Sc migration by the vacancy mechanism in NbAl3 [I4/mmm] (on Al's site, paired with a vacancy of Al, rich limits set by the pure elements or spontaneous vacancies, ignoring other compounds) was studied in PBEsol on r²SCAN geometries (remark: the same calculation in r2SCAN missed its lab check; diffusion in real samples may be far faster), where its diffusion activation energy at the equilibrium vacancy concentration under Nb-rich conditions equals 2.91 eV and its diffusion activation energy at the equilibrium vacancy concentration under Al-rich conditions equals 3.48 eV.
Within PBEsol on r²SCAN geometries, Zr vacancy migration in zirconium carbide [No. 225] (self-diffusion, X-rich limits taken at the pure elements or where vacancies form spontaneously, without other compounds of the system) (remark: the same calculation in r2SCAN missed its lab check; a lower resting form isn't counted; diffusion in real samples may be far faster) is found to have a diffusion activation energy at the equilibrium vacancy concentration under Zr-rich conditions of 12.04 eV and a diffusion activation energy at the equilibrium vacancy concentration under C-rich conditions of 11.07 eV.
Pd diffusing by the vacancy mechanism in vanadium nitride [No. 187] (at a V lattice site with a paired V vacancy, rich limits bounded by the pure elements or by spontaneously forming vacancies, no competing compounds included) was studied in RPBE on r²SCAN geometries (remark: the same calculation in r2SCAN missed its lab check; a structure wasn't relaxed in its final electronic state; diffusion in real samples may be far faster), where its diffusion activation energy at the equilibrium vacancy concentration under V-rich conditions equals 6.17 eV and its diffusion activation energy at the equilibrium vacancy concentration under N-rich conditions equals 4.23 eV.
Ca diffusing by the vacancy mechanism in hafnium diboride [No. 191] (Hf-substitutional, in a pair with V_Hf, rich limits at Δμ<sub>i</sub> = 0 or zero vacancy formation energy, whichever is reached first, without other compounds) was studied in r2SCAN (remark: this method missed its lab check; may not be converged with the cell's size; diffusion in real samples may be far faster), where its diffusion activation energy at the equilibrium vacancy concentration under Hf-rich conditions equals 11.28 eV and its diffusion activation energy at the equilibrium vacancy concentration under B-rich conditions equals 8.07 eV.
In migration by the vacancy mechanism in V2AlC [P63/mmc] (on Al's site, paired with a vacancy of Al) was studied in optB86b-vdW on r²SCAN geometries (remark: the same calculation in r2SCAN missed its lab check; diffusion in real samples may be far faster), where its activation energy of diffusion with equilibrium vacancies, referenced to bulk Al equals 3.44 eV.
Mn diffusing by the vacancy mechanism in ruthenium monosilicide [No. 221] (Si-substitutional, in a pair with V_Si, rich limits at Δμ<sub>i</sub> = 0 or zero vacancy formation energy, whichever is reached first, without other compounds) was studied in RPBE on r²SCAN geometries (remark: the same calculation in r2SCAN missed its lab check; may not be converged with the cell's size; diffusion in real samples may be far faster), where its diffusion activation energy at the equilibrium vacancy concentration under Ru-rich conditions equals 2.94 eV and its diffusion activation energy at the equilibrium vacancy concentration under Si-rich conditions equals 3.41 eV.
Os diffusing by the vacancy mechanism in purple plague [No. 225] (Al-substitutional, in a pair with V_Al, rich limits at Δμ<sub>i</sub> = 0 or zero vacancy formation energy, whichever is reached first, without other compounds) was studied in RPBE on r²SCAN geometries (remark: the same calculation in r2SCAN missed its lab check; diffusion in real samples may be far faster), where its diffusion activation energy at the equilibrium vacancy concentration under Au-rich conditions equals 1.47 eV and its diffusion activation energy at the equilibrium vacancy concentration under Al-rich conditions equals 2.10 eV.
Zn migration by the vacancy mechanism in MoC [P-6m2] (on C's site, paired with a vacancy of C, rich limits set by the pure elements or spontaneous vacancies, ignoring other compounds) was studied in PBEsol on r²SCAN geometries (remark: the same calculation in r2SCAN missed its lab check; diffusion in real samples may be far faster), where its diffusion activation energy at the equilibrium vacancy concentration under Mo-rich conditions equals 3.32 eV and its diffusion activation energy at the equilibrium vacancy concentration under C-rich conditions equals 3.77 eV.
Ru diffusing by the vacancy mechanism in rhodium silicide [No. 62] (substitutional on the Rh site, paired with a Rh vacancy, b < a < c setting, chemical potentials limited by the elemental phases or spontaneous vacancy formation, competing compounds neglected) was studied in PBEsol on r²SCAN geometries (remark: the same calculation in r2SCAN missed its lab check; diffusion in real samples may be far faster), where its diffusion activation energy at the equilibrium vacancy concentration under Rh-rich conditions equals 5.72 eV and its diffusion activation energy at the equilibrium vacancy concentration under Si-rich conditions equals 3.95 eV.
Pt migration by the vacancy mechanism in Mo3Al [Pm-3n] (on Mo's site, paired with a vacancy of Mo, rich limits set by the pure elements or spontaneous vacancies, ignoring other compounds) was studied in RPBE on r²SCAN geometries (remark: the same calculation in r2SCAN missed its lab check; an upper bound; diffusion in real samples may be far faster), where its diffusion activation energy at the equilibrium vacancy concentration under Mo-rich conditions equals 5.32 eV and its diffusion activation energy at the equilibrium vacancy concentration under Al-rich conditions equals 5.01 eV.
Within RPBE on r²SCAN geometries, Mg diffusing by the vacancy mechanism in molybdenum mononitride [No. 62] (substituting for Mo, with an Mo vacancy partner, cell setting b < c < a, rich conditions bounded by the elemental phases or by spontaneous vacancy formation, other compounds neglected) (remark: the same calculation in r2SCAN missed its lab check; the perfect host can distort, which makes this less sure; a structure wasn't relaxed in its final electronic state; diffusion in real samples may be far faster) is found to have a diffusion activation energy at the equilibrium vacancy concentration under Mo-rich conditions of 3.04 eV and a diffusion activation energy at the equilibrium vacancy concentration under N-rich conditions of 2.60 eV.
Cd diffusing by the vacancy mechanism in diniobium nitride [No. 162] (Nb-substitutional, in a pair with V_Nb, rich limits at Δμ<sub>i</sub> = 0 or zero vacancy formation energy, whichever is reached first, without other compounds) was studied in RPBE on r²SCAN geometries (remark: the same calculation in r2SCAN missed its lab check; diffusion in real samples may be far faster), where its diffusion activation energy at the equilibrium vacancy concentration under Nb-rich conditions equals 5.56 eV and its diffusion activation energy at the equilibrium vacancy concentration under N-rich conditions equals 4.34 eV.
Within RPBE on r²SCAN geometries, Rh migration by the vacancy mechanism in Ni2Al3 [P-3m1] (on Ni's site, paired with a vacancy of Ni, rich limits set by the pure elements or spontaneous vacancies, ignoring other compounds) (remark: the same calculation in r2SCAN missed its lab check; diffusion in real samples may be far faster) is found to have a diffusion activation energy at the equilibrium vacancy concentration under Ni-rich conditions of 4.39 eV and a diffusion activation energy at the equilibrium vacancy concentration under Al-rich conditions of 2.90 eV.
Within RPBE on r²SCAN geometries, vanadium diffusing by the vacancy mechanism in iridium oxide [No. 136] (Ir-substitutional, in a pair with V_Ir, rich limits at Δμ<sub>i</sub> = 0 or zero vacancy formation energy, whichever is reached first, without other compounds) (remark: the same calculation in r2SCAN missed its lab check; diffusion in real samples may be far faster) is found to have a diffusion activation energy at the equilibrium vacancy concentration under Ir-rich conditions of 5.69 eV and a diffusion activation energy at the equilibrium vacancy concentration under O-rich conditions of 3.86 eV.
Y diffusing by the vacancy mechanism in gold [No. 225] (Au-site substitutional–vacancy pair, vacancy also on the Au site) was studied in r2SCAN (remark: this method missed its lab check on differences between solutes), where its diffusion activation energy at the equilibrium vacancy concentration equals 0.95 eV and its E<sub>a</sub> for diffusion at constant c<sub>v</sub> equals 0.52 eV.
Within r2SCAN, Hf diffusing by the vacancy mechanism in tantalum hemicarbide [No. 164] (Ta-substitutional, in a pair with V_Ta, rich limits at Δμ<sub>i</sub> = 0 or zero vacancy formation energy, whichever is reached first, without other compounds) (remark: this method missed its lab check; diffusion in real samples may be far faster) is found to have a diffusion activation energy at the equilibrium vacancy concentration under Ta-rich conditions of 8.76 eV and a diffusion activation energy at the equilibrium vacancy concentration under C-rich conditions of 7.66 eV.
Ca migration by the vacancy mechanism in W [Pm-3n] (on W's site, paired with a vacancy of W) was studied in r2SCAN (remark: this method missed its lab check on differences between solutes), where its diffusion activation energy at the equilibrium vacancy concentration equals 5.93 eV and its E<sub>a</sub> for diffusion at constant c<sub>v</sub> equals 2.16 eV.
Within RPBE on r²SCAN geometries, Ca migration by the vacancy mechanism in Nb [Im-3m] (on Nb's site, paired with a vacancy of Nb) (remark: the same calculation in r2SCAN missed its lab check on differences between solutes) is found to have a diffusion activation energy at the equilibrium vacancy concentration of 2.55 eV and an E<sub>a</sub> for diffusion at constant c<sub>v</sub> of -0.06 eV.
Ni diffusing by the vacancy mechanism in Nb<sub>4</sub>N<sub>3</sub> [No. 139] (Nb-substitutional, in a pair with V_Nb, rich limits at Δμ<sub>i</sub> = 0 or zero vacancy formation energy, whichever is reached first, without other compounds) was studied in PBEsol on r²SCAN geometries (remark: the same calculation in r2SCAN missed its lab check; a lower path may be missing; diffusion in real samples may be far faster), where its diffusion activation energy at the equilibrium vacancy concentration under Nb-rich conditions equals 5.24 eV and its diffusion activation energy at the equilibrium vacancy concentration under N-rich conditions equals 3.20 eV.
Nb migration by the vacancy mechanism in WSi2 [I4/mmm] (on W's site, paired with a vacancy of W, rich limits set by the pure elements or spontaneous vacancies, ignoring other compounds) was studied in r2SCAN (remark: this method missed its lab check; may not be converged with the cell's size; a structure wasn't relaxed in its final electronic state; an upper bound; diffusion in real samples may be far faster), where its diffusion activation energy at the equilibrium vacancy concentration under W-rich conditions equals 10.32 eV and its diffusion activation energy at the equilibrium vacancy concentration under Si-rich conditions equals 9.39 eV.
Sn diffusing by the vacancy mechanism in tantalum carbide [No. 225] (Ta-substitutional, in a pair with V_Ta, rich limits at Δμ<sub>i</sub> = 0 or zero vacancy formation energy, whichever is reached first, without other compounds) was studied in r2SCAN (remark: this method missed its lab check; diffusion in real samples may be far faster), where its diffusion activation energy at the equilibrium vacancy concentration under Ta-rich conditions equals 7.70 eV and its diffusion activation energy at the equilibrium vacancy concentration under C-rich conditions equals 7.07 eV.
Be diffusing by the vacancy mechanism in hafnium nitride [No. 225] (Hf-substitutional, in a pair with V_Hf, rich limits at Δμ<sub>i</sub> = 0 or zero vacancy formation energy, whichever is reached first, without other compounds) was studied in r2SCAN (remark: this method missed its lab check; diffusion in real samples may be far faster), where its diffusion activation energy at the equilibrium vacancy concentration under Hf-rich conditions equals 4.09 eV and its diffusion activation energy at the equilibrium vacancy concentration under N-rich conditions equals 3.20 eV.
Within r2SCAN, Pd diffusing by the vacancy mechanism in niobium carbide [No. 225] (C-substitutional, in a pair with V_C, rich limits at Δμ<sub>i</sub> = 0 or zero vacancy formation energy, whichever is reached first, without other compounds) (remark: this method missed its lab check; diffusion in real samples may be far faster) is found to have a diffusion activation energy at the equilibrium vacancy concentration under Nb-rich conditions of 3.08 eV and a diffusion activation energy at the equilibrium vacancy concentration under C-rich conditions of 3.15 eV.
Within r2SCAN, Pd diffusing by the vacancy mechanism in zirconium disilicide [No. 63] (on Si's site, paired with a Si vacancy, axes c < a < b, rich limits from the pure elements or spontaneous vacancy formation, competing phases ignored) (remark: this method missed its lab check; diffusion in real samples may be far faster) is found to have a diffusion activation energy at the equilibrium vacancy concentration under Zr-rich conditions of 1.68 eV and a diffusion activation energy at the equilibrium vacancy concentration under Si-rich conditions of 2.47 eV.